MgP2N4 (space group Pc) by r2SCAN meta-GGA → formation energy from the elements -0.84 eV atom⁻¹